- Ba3MnTa4O15 (P4/mbm): r²SCAN+U enthalpy of formation -3.17 eV/atom
- TaVRhPt (Pmmm): r2SCAN shear modulus μ 120 GPa, Young's modulus 309 GPa, ν 0.28, mass density 14.7 g/cm³, B 235 GPa, universal anisotropy 0.89
- PuOF (P4/nmm): HSE06 calculated direct gap E_g^dir 3.09 eV
- Ti4MoRh3 (I4/mmm): r2SCAN ρλ along the worst axis 22.0 ×10⁻¹⁶ Ω m²
- CaY3Pd4 (P4/mmm): r2SCAN average QTAIM atomic volume of Ca 13.3 Å3, average QTAIM atomic volume of Y 15.6 Å3, average QTAIM atomic volume of Pd 27.8 Å3
- Rb3NaV2O7 (C2/m): r2SCAN enthalpy of formation -2.46 eV/atom
- GdAu (Cmcm), Mössbauer hyperfine parameters of 155Gd: r2SCAN Gd isomer shift relative to the SmPd3 source 0.23 mm/s, Mössbauer quadrupole coupling of gadolinium 1.33 mm/s, electric field gradient (EFG) V_zz at gadolinium nuclei 3.03 ×10²¹ V/m², EFG asymmetry parameter η at the Gd site 0.91
- Ti3Fe2Sn3 (P-62m): r2SCAN enthalpy of formation -0.18 eV/atom
- LaRuRhAs2 (I-4m2): r2SCAN ρλ along the worst axis 21.8 ×10⁻¹⁶ Ω m²
- ThMg3Rh4 (R-3m): r2SCAN L* value 80, CIELAB a* -2, CIELAB b* (+ yellow, − blue) -1, colour coordinate C* (CIELAB) 2
- Bi4NiS7 (C2/m): r2SCAN linear pressure coefficient of E_g -46.6 meV/GPa, calculated dE_g/d ln V 1.77 eV, calculated change in the smallest direct energy gap per unit volumetric strain 1.84 eV, normalized volume derivative of the magnetic moment, (V/M)(dM/dV) 0.13, B 38.1 GPa
- CaYPtSi3 (Imm2): r2SCAN interband imaginary permittivity ε″ at 0.5 eV 33, interband imaginary permittivity ε″ at 0.75 eV 21, interband imaginary permittivity ε″ at 1 eV 16, interband imaginary permittivity ε″ at 1.25 eV 18, interband imaginary permittivity ε″ at 1.5 eV 19, interband imaginary permittivity ε″ at 2 eV 14
- ScHfN (P3m1): r2SCAN local magnetic moment on Sc 0.11 Bohr magnetons
- Zn(VO)2(PO4)2 (Fdd2): r²SCAN+U m_e* (DOS) 5.5 m₀, effective conduction band density of states (300 K) 3.2e+20 cm^-3, energy difference from the first conduction band to the next with the same spin 0.00 eV, spin splitting between the conduction band edges 0.84 eV, effective mass of holes 8.0 m₀, density of states effective mass of holes 11 m₀
- Sr3La3Zn2RuO12 (Cm): HSE06 calculated direct gap E_g^dir 1.95 eV
- InSbBr6 (C2): r²SCAN+rVV10 linear pressure coefficient of E_g -180 meV/GPa, calculated dE_g/d ln V 2.44 eV, calculated change in the smallest direct energy gap per unit volumetric strain 0.50 eV, B 13.6 GPa
- Sn6SbTe3Se2 (C2/m): r²SCAN+rVV10 PDOS(E_F) of selenium 4p orbitals per eV per atom of Se 0.20
- Hf2NbC3 (P-3m1): r2SCAN shear modulus μ 208 GPa, Young's modulus 496 GPa, ν 0.19, mass density 11.2 g/cm³, B 269 GPa, universal anisotropy 0.03
- KCu4Se3 (P4/mmm): r2SCAN PDOS(E_F) of copper 3d orbitals per eV per atom of Cu 0.33, PDOS(E_F) of selenium 4p orbitals per eV per atom of Se 0.52
- RbBaTaO4 (P21/m): HSE06 calculated direct gap E_g^dir 5.18 eV, calculated band gap with SOC 5.17 eV, calculated smallest direct gap including spin–orbit coupling (SOC) 5.17 eV
- Fe3P6O20 (C2221): r²SCAN+U shifted to the HSE06 gap direct-transition absorption onset at α = 10 × 10⁴ cm⁻¹ 1.22 eV, η_max of an ideal 0.5 μm thick solar cell (direct transitions only) 29.7 %
- La (P6/mmm): r2SCAN spectral reflectance R(λ) at 450 nm 72 %, spectral reflectance R(λ) at 550 nm 71 %, spectral reflectance R(λ) at 633 nm 69 %, spectral reflectance R(λ) at 650 nm 69 %
- BaSi(PO4)2 (R-3m): r²SCAN + spin-orbit coupling SOC-induced valence-band spin splitting 0.00 meV, spin-splitting coefficient α_VB 0.00 eV Å, spin-orbit-induced spin splitting in the conduction band 0.00 meV, coefficient α of the linear-in-k spin splitting in the conduction band 0.00 eV Å
- Cs5SbO (Immm): r²SCAN+rVV10 mean Bader charge on cesium atoms 0.66 e, mean Bader charge on antimony atoms -1.89 e, mean Bader charge on oxygen atoms -1.43 e